Calculated properties

r2SCAN+U+rVV10 gives TiBiO$_3$ (Fd$\bar{3}$m, no. 227) a density of 7.70 g/cm³, an energy above competing phases of 76 meV/atom and a states at Fermi level of 0.06 per eV per atom.

DFT-r2SCAN predicts that AlPON$_2$ (Cc, no. 9) has a net moment of 0.0 μB per atom.

DFT-r2SCAN gives Sn$_2$MoNb (I4/mmm, no. 139) a density of 8.66 g/cm³, an energy above competing phases of 122 meV/atom, a cohesive energy of 4.62 eV/atom and a states at Fermi level of 0.41 per eV per atom.

DFT-r2SCAN gives Ta5B3 (P2/m) a volume of 13 Å³ per atom.